DFT results

LaCuZnGa2 (I-4m2) by DFT (PBEsol) (remark: without LO-TO splitting) -> highest Γ-point phonon frequency 215 1/cm
Ca2AuGa (Amm2) by PET-OMAD-S (machine-learned potential) (remark: without LO-TO splitting) -> highest Γ-point phonon frequency 198 1/cm
ordered Ta0.5Nb0.5N (P-62m) by DFT (PBEsol) (remark: without LO-TO splitting) -> highest Γ-point phonon frequency 620 1/cm
Zn3SSeTe (Imm2) by DFT (PBEsol) (remark: without LO-TO splitting) -> highest Γ-point phonon frequency 279 1/cm
RbK4CuSb2 (R-3m) by DFT (PBEsol) (remark: without LO-TO splitting) -> highest Γ-point phonon frequency 245 1/cm
ZrSn3S7Se (Pm) by DFT (LDA) (remark: without LO-TO splitting) -> highest Γ-point phonon frequency 338 1/cm
Ti6CN2O3 (C2/m) by DFT (PBEsol) (remark: without LO-TO splitting) -> highest Γ-point phonon frequency 739 1/cm
VCo4Al5 (P4/mmm) by SevenNet-0 (machine-learned potential) (remark: without LO-TO splitting) -> highest Γ-point phonon frequency 349 1/cm